- alpha-BeO, under uniaxial strain of +3% in the [11-20] direction, other dimensions fixed: DFT-PBEsol strain energy 7.628 meV per atom, uniaxial normal stress (compression negative) 11.98 GPa